Calculations on Rb3PdNb4(PO4)8 (P1) with hybrid DFT (HSE06) (remark: the magnetic order is undecided) yield a maximum local magnetic moment of 0.78 Bohr magnetons and a μ_0M_s of 0.01 T. Calculations on cubic Gd3YO6 (Ia-3) with a learned potential, on slabs that it relaxed and DFT didn't yield an area-weighted surface energy of the Wulff shape (MLIP-relaxed slabs, no DFT relaxation) of 1.11 J m⁻², a percentage area of the dominant form in the equilibrium habit, from slabs optimised with a machine-learned interatomic potential and not DFT of 100 %, a flatness of the equilibrium crystal shape from slabs relaxed with a machine-learning potential rather than DFT of 1, a Wulff shape elongation (MLIP-relaxed slabs, no DFT relaxation) of 1 and a sphericity Ψ of the Wulff construction from slabs optimized with a machine-learned interatomic potential and not with DFT of 0.846.